First-principles data

Calculations on amorphous SiO2 of low density with PBEsol on r²SCAN+rVV10 cells (remark: the glass is a bond-switching model) yield a computed gap with tail states of 5.73 eV. With r²SCAN + transition-state theory with r²SCAN vibrations, we obtain for AuAl2 [No. 225] (0.2 at.% Au-rich) (remark: this method missed its lab check on diffusion in compounds; a lower path may exist) a Arrhenius activation energy at 300 °C of the net-transport (not tracer) diffusivity of Al of 2.14 eV, a log10 of the net-transport (not tracer) diffusivity of Al in cm²/s at 100 °C of -30.5, a log10 of the net-transport (not tracer) diffusivity of Al in cm²/s at 300 °C of -20.6, a log10 of the net-transport (not tracer) diffusivity of Al in cm²/s at 400 °C of -17.8, a prefactor of the net-transport (not tracer) diffusivity of Al of 0.02 cm²/s and an activation volume of the net-transport (not tracer) diffusivity of Al of 0.97 atomic volumes. With ωB97M-V/SMD//B3LYP-D4 with 12 explicit outer waters, we obtain for the water-solvated [GeCl2(OH)2(H2O)] complex (trig. bipyramidal, 2S + 1 = 1) a total intrinsic atomic orbital charge on the outer waters of 0.18 e. Calculations on an interstitial P atom (P_{i}) in HfZrO4 [No. 65] (best-case growth conditions for incorporation, μ_P = 0 eV with the elemental standard state as zero) with r²SCAN with HSE06 band edges (remark: a lower state may be missing; an unsure finite-size correction; not checked against measurements) yield a formation energy with Fermi level at valence band top (charge +5) of -11.85 eV. With HSE06, we obtain for substitutional N at the O site in amorphous InGaZnO4 (mean for 3 sites with 2 gallium and 1 zinc next to the oxygen being replaced) (remark: a learned potential made the glass; not checked against measurements, and a related check on crystals missed; the RPA puts such levels lower in energy) a transition level below conduction band (+1/-1) of 0.86 eV. With CCSD(T)//ωB97X-D3(BJ), we obtain for gaseous CrF4 (name: chromium tetrafluoride) (remark: not checked against measurements; a large triples correction) a vertical ionization energy of 12.09 eV, an adiabatic ionization energy of 11.85 eV, a vertical electron affinity of 2.25 eV, an adiabatic electron affinity of 3.43 eV and an anion vertical detachment energy of 4.63 eV. With PBEsol, we obtain for wurtzite-type AlN with lutetium substituted on 8.33% of the cation sites ((0001) epitaxial film, biaxial strain of -3%, alloy modelled by one Al44Lu4N48 SQS, spatially uniform P reversal passing through hexagonal BN-like layers) (remark: not checked against measurements) a switching barrier of 618.7 meV per formula unit, an energy of the reversed state relative to the start, with the dopants left in place of 0.2 meV per formula unit and a spontaneous polarization (half the charge switched along c) of 142.8 μC/cm². With HSE06 on r²SCAN+rVV10 geometries, we obtain for the 180° domain wall on (10-10) in wurtzite Al0.250In0.750N (the zigzag inversion boundary IDB*, one random arrangement of 216 sites) (remark: not checked against measurements) a wall energy of 228 mJ/m² and a mean barrier for the wall to move one step, held flat of 465 mJ/m². With LDA, we obtain for monoclinic Hf0.5Zr0.5O2 (P21/c) containing W substituents at 12.5% of cation sites, with charge neutrality kept by cation vacancies at 6.25% of cation sites (relaxed lattice parameters and positions (zero stress), one Zr14Hf12W4O64 SQS, no configurational averaging) (remark: not checked against measurements) a mean optical permittivity of 5.35. With PBEsol, we obtain for Si-doped m-HfO2 (P21/c), 6.25 cat% Si (film constrained in plane to the (111) net of the polar phase, biaxially strained by -2%, own lowest-energy orientation, alloy modeled by one Hf30Si2O64 SQS) (remark: not checked against measurements; the monoclinic phase is strongly distorted) an energy relative to the polar Pca21 film of -36.4 meV per formula unit. With ωB97M-V//r²SCAN+rVV10, we obtain for the reaction BCl3(g) + H* → BCl2* + HCl(g) (exchange with a surface group; the two bonds swap partners) at a surface Ge atom on Ge(111) surface with H termination (1.25 nm² supercell) (remark: not checked against measurements) an adsorption energy before reaction (negative if bound) of -0.12 eV, a reaction energy (from the separated reactants to the separated products) of 0.49 eV, a reaction energy (from the separated reactants to the adsorbed products, before desorption) of 0.33 eV and a desorption energy of the gaseous product of 0.16 eV. Calculations on the aqueous cleavage of the Si-O bond of Si(OH)2-O in the ring Si(OH)2O(SiH2O)4 (a cluster model of SiO2) by water (3 further explicit waters, in pure water, an alternative to the lowest path found, associative path) with ωB97M-V/SMD//B3LYP-D4 (remark: this method missed its lab check) yield a Gibbs energy barrier at 25 °C (largest rise from the reactants or any minimum reached first) of 80.3 kJ/mol.